Within hybrid DFT (HSE06), tetragonal Fe-Ir-Pt compound FeIr₆Pt (P4/mmm) is found to have an average DOS within approximately ±0.4 eV of the Fermi level of 0.720 states/eV per atom, a spin polarization near EF of 5.57 % and a largest local spin magnetic moment μ_spin of 3.657 μB.